* TlCeSn2Br8 (P2/m): r²SCAN+U enthalpy of formation -1.3 eV/atom